Computed values

Task: estimate the DFT (PBE) result for trigonal Sn2Ge5Si5 (No. 156) (uniaxially strained by +3% along [11-20]).
Answer: strain-induced change in total energy 7.226 meV per atom and uniaxial stress σ (positive in tension) 3.131 GPa

Task: estimate the rigid-ion Morse (force field) result for trigonal Mg2GeO4 (magnesium orthogermanate) (No. 164) (+1% equibiaxial strain in (0001)).
Answer: strain-induced change in total energy 1.394 meV per atom and average in-plane stress (σ_xx + σ_yy)/2 (tensile > 0) 1.896 GPa